Computed values

Q: What does RPA on RPBE's orbitals, for r2SCAN+rVV10's lowest face give for Cu3Ga (P63/mmc)?
A: The surface energy γ (RPA) is 1.44 J m⁻².